Computed values

Formula, Space group, Case, Functional, Remark, Result
PbGeTi₂O₆, P4/mmm, under 20 GPa, PBEsol, -, unit-cell parameter a 3.773 Å; c 7.534 Å; density ρ 7.302 g cm⁻³; average nearest-neighbour interatomic distance 2.029 Å; minimum first-shell coordination distance d_min of Pb 2.668 Å; maximum first-shell bond length around lead 2.716 Å
sodium iron oxide (Na₂FeO₃), Cmc2₁, "+1% (001) biaxial strain, out-of-plane dimension fixed", LDA+U, doubtful, direction-averaged hole mass mh (harmonic mean) 2.353 m_e
SnGeSi₄, Imm2, -, PBEsol, -, computed energy band gap 0.20 eV
I-AuBr, I4₁/amd, +1% isotropic strain within the (110) plane, PBE+D3(BJ), -, out-of-plane strain normal to (110) -1.727 %
ordered MgSe₀.₂₅Te₀.₇₅, P4̄m2, "+1.5% (100) biaxial strain, out-of-plane dimension fixed", PBEsol, -, strain energy Es 3.653 meV per atom; half-trace of the in-plane stress tensor (compression negative) 1.236 GPa
LiPF₆, R3̄, +1% isotropic strain within the (0001) plane, PBE, without LO-TO splitting, highest Γ-point phonon frequency 769 cm-1
hafnium tantalum titanium oxide (Hf₂TaTiO₈), P4̄m2, -, MACE-MPA-0 (machine-learned potential), without LO-TO splitting, highest Γ-point phonon frequency 690 cm-1
Sc₃Zn intermetallic, Pm3̄m, -, PBEsol, -, wavenumber of the lowest-lying optical phonon at the Brillouin zone centre (negative if imaginary) 132.8 cm-1